Computed values

bare TiN (100) substrate, Hf atom (bonded to 4 N, and to N of the surface) of intact adsorbed Hf(NEtMe)4, surface coverage 0.56 nm⁻²; r2SCAN+rVV10; length of the shortest hafnium–nitrogen bond 2.11 angstrom; longest Hf–N bond length 2.20 angstrom; Hf–N(surf) bond length 2.29 angstrom; vertical distance above the highest heavy atom of the adsorbate-free surface 2.4 angstrom